First-principles data

Q: What does a collision-limit estimate on PBE0-D3(BJ) give for the gas-phase reaction Zr(SiMe3)(NMe2)3 → Zr(NMe2)3 + SiMe3 (remark: not checked against measurements)?
A: The upper limit of log10 k∞ (k∞ in s⁻¹) at 200 °C is -8.5, the upper limit of log10 k∞ (k∞ in s⁻¹) at 300 °C is -3.6 and the upper limit of log10 k∞ (k∞ in s⁻¹) at 400 °C is -0.1.

Q: What does PBEsol give for a rutile-based superlattice of TiO₂ and SnO₂ layered parallel to the (001) plane (7 and 1 cation planes in turn, stress-free, space group Pmna, the ideal rutile cell's axes a ≤ b, single domain at 0 K and fixed strain) (remark: the same calculation in r2SCAN+rVV10 missed its lab check; undoped rutile TiO2 comes out much too soft)?
A: The out-of-plane dielectric constant between fields of ±1 MV/cm is 206, the field-induced out-of-plane polarization at 1 MV/cm is 18.15 μC/cm2 and the energy stored per unit volume at 1 MV/cm along the layer normal is 8.16 J/cm³.

Task: estimate the DD-PBE0 on HSE06 geometries result for Vac_{In}–F_{O} in c-In₂O₃ (charge -1, spin 1/2, on the In site with 6 O at a mean 2.19 Å, about C1 symmetry, nucleus: In with 6 O at 2.05 to 2.28 Å, 2.28 Å from the atom with the most spin) (remark: this charge is never the stable one; the sign means little, as η is near 1).
Answer: CQ(¹¹⁵In) -202 MHz

Task: estimate the HSE06 on r2SCAN geometries result for an In atom (bonded to 4 O and 1 H; to 5 O without the defect; 1.96 Å from the defect) at an O vacancy holding two H (charge +2; as one H on metal and a hydroxyl; the missing O was bonded to 3 In and 1 Zn; nearest metals In at 2.1 Å, In at 2.1 Å, In at 2.6 Å, Zn at 2.7 Å and In at 3.6 Å) in amorphous mixed oxide of indium, gallium and zinc in the atomic proportions 5:1:3 (remark: such values missed their lab check, which had only other elements; a learned potential made the glass; includes a lasting rearrangement of the glass).
Answer: ¹¹⁵In NQCC (C_Q) -438 MHz

Q: What does r2SCAN+rVV10//rev-vdW-DF2 give for the reaction CO2* → CO* + O* on Si-terminated tetragonal MoSi2(112) precovered with 12.1 O per nm² (1.24 nm² cell) (remark: the same calculation in rev-vdW-DF2 missed its lab check on clean surfaces' barriers; the surface itself rearranges; the layer has a lower arrangement that the search missed; the barrier may be too high, as the path starts above the reactants' lowest state; the layer rearranges into a higher form than its reference, and a lower one may exist; may include a further rebuilding of the surface)?
A: The activation energy from the adsorbed reactant is 0.97 eV.

Q: What does r2SCAN on r2SCAN+rVV10 geometries give for one H2O molecule in glassy SiO_x at x = 1.5 (Si₄₄O₆₆ structural model) (lowest-energy solute site in one amorphous cell, centred 2.69 Å from the nearest atom of the solute-free host, minimum solute–host separation r(H–O) = 1.88 Å) (remark: not checked against measurements; the glass is a bond-switching model)?
A: The incorporation energy relative to the isolated gas species (negative if bound) is -0.47 eV.

Q: What does PBEsol give for oxygen-deficient ferroelectric o-phase ZrO₂ (Pca2_1), uncompensated, O-site vacancy fraction 3.12% (tetragonal-phase-mediated homogeneous ferroelectric switching, Zr₃₂O₆₂ supercell, zero external stress) (remark: the same calculation in r2SCAN+rVV10 missed its lab check; real films switch at far lower fields)?
A: The intrinsic switching field from the maximum slope of the energy path, forward is 11.4 MV/cm and the backward-switching intrinsic Ec, from the steepest gradient of the energy–polarization path is 11.7 MV/cm.

Task: estimate the DD-RSH-CAM result for interstitial Mo in wurtzite AlN [P63mc] (remark: a lower state may be missing; less sure for a partly filled d or f shell; an unsure finite-size correction; the guest may have taken a host atom's site; this method missed its lab check).
Answer: charge-state transition level (+5/+4) referenced to the VBM 0.37 eV and charge-state transition level (+5/+4) under the CBM 6.03 eV

Task: estimate the r2SCAN+rVV10 on rescaled rev-vdW-DF2 geometries result for substitutional Pt at the Ni site 4.2 Å below the Al/Ni-terminated NiAl(110) surface (remark: the same calculation in rev-vdW-DF2 missed its lab check on pure metals).
Answer: Pt_Ni defect formation energy (μ_Pt from solid Pt, μ_Ni from ferromagnetic bulk Ni) -0.53 eV

Q: What does B2GP-PLYP-D3(BJ)//ωB97X-D3(BJ) give for the HfCl₄ + NH₃ dissociation channel of the isolated HfCl₄(NH₃) molecule (remark: not checked against measurements)?
A: The bond dissociation energy (BDE) at 0 K is 1.00 eV.

Q: What does transition-state theory on PBEsol give for a single Cu adatom at a B step (with a triangular microfacet), with W in every second site of its edge, of Cu(111) (remark: the same calculation in r2SCAN+rVV10 missed its lab check on barriers; the added element's arrangement is assumed; only a scale, as the barrier is under 3 kT)?
A: The single-path rate of terrace migration by hopping at 25 °C is 3.1e+11 s⁻¹, the single-path rate of terrace migration by hopping at 100 °C is 4.4e+11 s⁻¹, the single-path rate of terrace migration by hopping at 250 °C is 6.8e+11 s⁻¹ and the single-path rate of terrace migration by hopping at 400 °C is 8.6e+11 s⁻¹.

Q: What does r2SCAN with HSE06 band edges + a hydrogenic model with r2SCAN's band mass give for the Agᵢ defect in GaInZnO₄ [No. 160] (remark: a lower state may be missing; less sure for a partly filled d or f shell; the host's gap may be too narrow)?
A: The charge-state transition level (+1/0) referenced to the VBM is 3.00 eV and the charge-state transition level (+1/0) under the CBM is 0.03 eV.